Simulation summary

* the gas-phase dissociative electron attachment e⁻ + Si(O)HBr → SiHBr⁻ + O: r2SCAN-D4//ωB97X-D3(BJ) (remark: not checked against measurements) E_th (thermochemical, 0 K) 4.67 eV
* otherwise H-terminated GaN(0001) with one In atom substituted at the nearest equivalent top-layer site not bonded to the reaction site, reaction CH3* + H* → CH4(g) (recombinative desorption) at two neighbouring top atoms (Ga-CH3 and Ga-H), H on three top atoms in four, 1.05 nm² cell: r2SCAN+rVV10 Bader atomic charge Q(H) of the reacting atom in the transition-state structure 0.09 e, Bader atomic charge Q(C) of the reacting atom in the transition-state structure -0.42 e
* ordered Hf₀.₅Zr₀.₅O₂ in Pc, hafnium vacancy (VHf), polar orthorhombic phase, Hf and Zr in alternate (001) planes, charge -3, spin 1/2, about C1 symmetry, nucleus: Hf with 7 O at 2.02 to 2.24 Å, 2.11 Å from the atom with the most spin: DD-PBE0 on HSE06 geometries (remark: this charge is never the stable one) site spin magnetisation (Voronoi-cell integration) -0.011 electrons
* amorphous In-Zn mixed oxide with a molar In-to-Zn ratio of 5:1, O atom (bonded to 3 In; to 4 In without the defect; 2.68 Å from the defect) at interstitial H (charge -1; as a hydroxyl; nearest metals In at 2.4 Å, In at 2.7 Å, In at 2.7 Å, In at 2.7 Å and In at 2.8 Å): LAK on r2SCAN geometries (remark: such values missed their lab check; a learned potential made the glass; it may ionize in a larger cell; metals trap two of the electrons, and in HSE06 such forms are almost never as stable as charge +1) ¹⁷O QCC (C_Q) 3.76 MHz
* amorphous Ga2O3, Ga atom (neighbours O at 1.87, 1.91, 1.94, 1.96 and 2.05 Å; nearest metal Ga at 2.93 Å; 2.72 Å from the defect) at interstitial H (charge +1; as a hydroxyl; nearest metals Ga at 2.4 Å, Ga at 2.5 Å, Ga at 2.5 Å, Ga at 2.7 Å and Ga at 2.8 Å): LAK ΔSCF on r2SCAN geometries (remark: not checked against measurements; a learned potential made the glass; without the cell's charged background, about 0.2 eV higher per unit of positive charge) Ga 2p core-level shift (CLS) from the mean Ga binding energy in the pristine film 0.56 eV
* a-SiO₂ with a surface OH coverage of 4.1 per nm², reaction O-H* + Ru(tmm)(CO)3 → O-Ru(CO)3(tmm·H)* (Ru(tmm)(CO)3 = tricarbonyl(trimethylenemethane)ruthenium) at a full inhibitor layer of trimethoxy(phenyl)silane (bound by SiPh(OMe)3 + H* → SiC8H11O2* + CH4O; 2.1 per nm²), less one molecule per cell,, 1.45 nm² cell: optB88-vdW//r2SCAN+rVV10 (remark: not checked against measurements; from a constrained structure, not a true saddle; one patch of a glass that a learned potential made; the reference layer relaxed to a lower form; the slab has a lower form) ΔE‡ relative to the separated reactants 0.60 eV, activation barrier from the adsorbed state 1.59 eV, ΔE_TS, inhibited minus uninhibited surface, each at its best site 0.70 eV
* amorphous mixed oxide of indium, gallium and zinc in the atomic proportions 5:1:6, O atom (bonded to 1 In and 3 Zn; to 1 In and 2 Zn without the defect; 3.29 Å from the defect) at interstitial H (charge -1; as H on metal; nearest metals In at 1.9 Å, In at 1.9 Å, In at 2.8 Å, Zn at 3.0 Å and Zn at 3.2 Å): DFT-r2SCAN (remark: not checked against measurements; a learned potential made the glass; usually not the lowest form at this charge; without the cell's charged background, about 0.2 eV higher per unit of positive charge; with the core hole its sign may differ) O 1s binding energy shift without final-state effects, relative to the O average in the defect-free film -0.18 eV, O 1s BE shift (initial state only, same atom, defective minus pristine) 0.07 eV
* electron-induced loss of a singly charged bromine cation from gas-phase BFBr₂ leaving neutral BFBr and 2 free electrons: ωB97M-V//ωB97X-D3(BJ) (remark: not checked against measurements) E_th (thermochemical, 0 K) 16.03 eV
* entrance-channel complex of the gas-phase InCl₃ + HI → InCl₂I + HCl protolysis, singlet: ωB97M-V//ωB97X-D3(BJ) (remark: not checked against measurements) relative enthalpy ΔH at 298 K (isolated reactants taken as zero) -32.7 kJ mol⁻¹
* clean Si(100)-p(2×2) surface with asymmetric dimers, Si atom (bonded to N and 3 C; one of 2 alike) of intact adsorbed SiMe3(NHSiMe3), coverage 0.85 per nm²: r2SCAN+rVV10 (remark: at best metastable, as a reacted form is lower) interatomic distance between bonded Si and N atoms 1.84 Å, length of the shortest silicon–carbon bond 1.85 Å, Si-C bond length (max) 1.86 Å, vertical distance above the highest heavy atom of the adsorbate-free surface 2.4 Å
* sinoite (Si₂ON₂), boron interstitial (Bᵢ): DFT-r2SCAN d_min(B–O), q = +3 1.35 Å, d_min(B–O), q = +2 1.50 Å, d_min(B–N), q = +1 1.41 Å, d_min(B–O), q = 0 1.23 Å, d_min(B–O), q = -1 1.28 Å, d_min(B–O), q = -2 1.40 Å
* N on O's site in amorphous InGaZnO4 (cooled at 3 K/ps), at an O site originally bonded to Ga at 1.85 Å, Zn at 1.96 Å, In at 2.16 Å, In at 2.38 Å, Fermi level at the conduction band minimum, against ½N2 and ½O2: HSE06 (relaxed in HSE06) (remark: a learned potential made the glass; not checked against measurements, and a related check on crystals missed; one site in one model) energy required to form the defect in charge state +1 5.90 eV, energy required to form the defect in charge state 0 4.99 eV, energy required to form the defect in charge state -1 3.27 eV
* polar orthorhombic ZrO₂, phosphorus-for-oxygen substitution (PO), on the 4a site with 3 Zr + 1 O neighbours at a mean 2.23 Å: r2SCAN with HSE06 band edges (remark: an unsure finite-size correction; the host's gap may be too narrow; this method missed its lab check) trap level E_t − E_v (5+/3+) 2.51 eV, trap depth E_c − E_t (5+/3+) 2.99 eV
* amorphous In-Ga-Zn oxide (In:Ga:Zn = 10:1:1), In atom (neighbours O at 2.17, 2.18, 2.18, 2.23, 2.25 and 2.27 Å; nearest metal In at 3.08 Å; 4.69 Å from the defect) at an O vacancy (charge +1; the missing O was bonded to 3 In; nearest metals In at 2.0 Å, In at 2.2 Å, In at 2.3 Å, In at 3.1 Å and In at 3.6 Å): LAK on r2SCAN geometries (remark: not checked against measurements; a learned potential made the glass; it may ionize in a larger cell; the isotropic part lacks core polarization; this form is never the stable one in HSE06) Fermi contact term for ¹¹⁵In 117 MHz, weakest principal hyperfine coupling to the indium-115 nucleus 115 MHz, principal hyperfine parameter A_ii of ¹¹⁵In (second largest in magnitude) 116 MHz, ¹¹⁵In HFCC (largest-magnitude principal component) 118 MHz
* GaN (wurtzite), Y content 33.3% of cation sites, stress-free, one quasi-random Ga32Y16N48 cell: r2SCAN+rVV10 Ga effective coordination number 3.9, mean bond length around Ga 1.973 Å, Y effective coordination number 4.0, mean bond length around Y 2.232 Å, N effective coordination number 3.6, mean bond length around N 2.021 Å
* the reaction C2H2* → CHC* + H* on Rh(211): r2SCAN+rVV10//rev-vdW-DF2 (remark: the same calculation in rev-vdW-DF2 missed its lab check; the slab's lower magnetic state isn't used) E_a from the adsorbed reactant 0.18 eV, apparent activation energy relative to the gas-phase reactant -3.32 eV
* bimolecular gas-phase exchange Ni(CH₂CHCH₂)₂ + SiH₂Cl₂ → Ni(CH₂CHCH₂)Cl + SiH₂ClCH₂CHCH₂: PW6B95-D3(BJ)//ωB97X-D3(BJ) (remark: not checked against measurements) ΔH_r(T = 298 K) 63.4 kJ mol⁻¹
* amorphous mixed oxide of indium, gallium and zinc in the atomic proportions 3:1:2, O atom (of a hydroxyl; neighbours Zn at 2.08 Å (which has 4 O), In at 2.24 Å (6 O), In at 2.24 Å (5 O); H at 0.971 Å; 0.97 Å from the defect) at interstitial H (charge -1; as a hydroxyl; nearest metals Zn at 2.4 Å, Zn at 2.4 Å, In at 2.6 Å, In at 2.7 Å and In at 2.9 Å): DFT-r2SCAN (remark: not checked against measurements; a learned potential made the glass; the structure isn't a minimum in HSE06; it may ionize in a larger cell; metals trap two of the electrons, and in HSE06 such forms are almost never as stable as charge +1; includes a lasting rearrangement of the glass; without the cell's charged background, about 0.2 eV higher per unit of positive charge; with the core hole its sign may differ) O 1s binding energy shift without final-state effects, relative to the O average in the defect-free film 0.91 eV, O 1s BE shift (initial state only, same atom, defective minus pristine) 0.79 eV
* zinc blende AlP, silicon-for-phosphorus substitution (SiP), charge -1, no free-carrier scattering, 1e20 defects/cm³: r2SCAN + T-matrix and Boltzmann transport (remark: this method missed its lab check on dopants that give free carriers; the defect's scattering is probably a little low; the change in the bonds probably reaches beyond the atoms calculated) defect contribution to the mean phonon scattering rate at 1 THz 0.014 ns⁻¹, defect contribution to the mean phonon scattering rate at 1.5 THz 0.074 ns⁻¹, defect contribution to the mean phonon scattering rate at 2 THz 0.26 ns⁻¹, defect contribution to the mean phonon scattering rate at 3 THz 2.2 ns⁻¹, defect contribution to the mean phonon scattering rate at 4 THz 20 ns⁻¹, defect contribution to the mean phonon scattering rate at 6 THz 27 ns⁻¹
* Br/Ge(100), coverage 6.3 Br nm⁻², adsorbed on the clean p(2×2) buckled-dimer reconstruction, 1.28 nm² cell: r2SCAN+rVV10 Bader charge state (average net charge) of newly added Br attached to 1 Ge -0.42 e, mean Br-Ge bond length for added Br bonded to 1 Ge 2.302 Å
* a single Cu adatom on Co(0001) with In in a quarter of its top layer: RPBE (remark: the added element's arrangement is assumed) d_min(adatom–Co) at the saddle point of the lowest-energy hopping path 2.30 Å, vertical distance above the clean surface's outermost atom at the saddle of the minimum-barrier hop 1.20 Å, Bader partial charge at the lowest-barrier hop's transition state -0.03 e, abs(μ_spin) on the adatom (Hirshfeld, easiest-hop saddle) 0.03 Bohr magnetons
* gaseous Cu(thd), name: (2,2,6,6-tetramethyl-3,5-heptanedionato)copper: PBE0-D3(BJ)//ωB97X-D3(BJ) (remark: not checked against measurements) vertical EA 0.24 eV, adiabatic electron affinity (AEA) 0.51 eV, VDE of the anion 0.99 eV
* L12 ScAl₃: rev-vdW-DF2 ω_max (no LO–TO splitting) 332 cm⁻¹, ZPE 0.044 eV atom⁻¹, molar vibrational entropy at 298 K (per mole of formula units) 96.1 J/(mol K)
* gaseous Hmmp⁺, doublet, cation of: 1-methoxy-2-methyl-2-propanol: ωB97X-D3(BJ) minimum bond length d_min(C–H) 1.096 Å, longest bonded C–H distance 1.104 Å, minimum bond length d_min(C–O) 1.309 Å, longest bonded C–O distance 1.446 Å, shortest carbon–carbon bond length 1.507 Å, maximum carbon-carbon bond distance 1.977 Å
* the aqueous cleavage of the Ge-Si bond of GeH(SiH3)F-SiH3 (a cluster model of SiGe) by F⁻, 3 further explicit waters, etchant at 1 mol/L, associative path: r2SCAN-D4/SMD//B3LYP-D4 (remark: this method missed its lab check; ωB97M-V's barriers for Ge and SiGe are far above those from measured etch rates) Gibbs free energy barrier at 25 °C (largest rise from the reactants or any preceding minimum) 141.9 kJ mol⁻¹, log10 of the pseudo-first-order Eyring rate constant per bond in s⁻¹ at 25 °C and 1 mol/L etchant -12.1
* Cu in Fm-3m, cleavage through a sheet of Mn on Cu sites in the (111) plane, 4.52 Mn per nm² or 1 per 4 primitive cells of the plane, neutral cell, cut between atomic planes 2.06 Å apart: DFT-r2SCAN (remark: not checked against measurements) change in rigid work of separation per Mn atom relative to the pure crystal -0.13 eV, critical cleavage stress σ_c for rigid separation 21.6 GPa, relative change in peak traction with respect to the pure crystal -3.1 %
* SFCl → SCl + F (gas phase): CCSD(T)//ωB97X-D3(BJ) (remark: not checked against measurements) 0 K bond dissociation energy 3.48 eV
* gaseous [(NbF5)2]⁺, doublet, cation of: niobium pentafluoride dimer: ωB97X-D3(BJ) ZPE 0.650 eV
* amorphous Ga-Zn mixed oxide with a molar Ga-to-Zn ratio of 1:2, Zn atom (bonded to 6 O; to 5 O without the defect; 3.70 Å from the defect) at interstitial H (charge -1; as H on metal; nearest metals Zn at 1.6 Å, Zn at 1.8 Å, Zn at 2.8 Å, Zn at 3.2 Å and Ga at 3.3 Å): DFT-r2SCAN (remark: such values missed their lab check; a learned potential made the glass; usually not the lowest form at this charge; includes a lasting rearrangement of the glass; the sign means little, as η is near 1) zinc-67 quadrupolar coupling C_Q 13.2 MHz, quadrupole asymmetry parameter η 0.93
* Al on Hf's site in a stack of amorphous HfO₂ between TaN(001) electrodes, 2.4 Å from the electrode's outer plane at interface 1, at a site bonded to 1 N + 6 O, 8.0×10¹³ per cm²: DFT-HSE06 (remark: one site in one model; includes another atom's leaving its site) defect-induced gain in Bader electrons of the electrode 1.21, Bader charge on Al 2.54 e
* aqueous cleavage of the Si-N bond of Si(NH2)2-NH in the ring Si(NH2)2NH(SiH2NH)2 (a cluster model of silicon nitride) by water, 3 further explicit waters, in pure water, associative path: ωB97M-V/SMD//B3LYP-D4 (remark: this method missed its lab check; the change with temperature is unreliable; ωB97M-V's Si-N barriers are far below those from measured etch rates) Gibbs free energy barrier at 80 °C (largest rise from the reactants or any preceding minimum) 88.4 kJ mol⁻¹, common logarithm of the transition-state theory (TST) rate per bond per second in pure water at 80 °C -0.2, Gibbs free energy barrier at 160 °C (largest rise from the reactants or any preceding minimum) 102.5 kJ mol⁻¹, common logarithm of the transition-state theory (TST) rate per bond per second in pure water at 160 °C 0.6
* gas-phase dissociation MoCl(NCMe)⁻ → MoCl⁻ + MeCN, NCMe: acetonitrile: ωB97M-V//ωB97X-D3(BJ) (remark: not checked against measurements; spin-contaminated; a ground state's spin is unsure) reaction energy for dissociation at 0 K 0.89 eV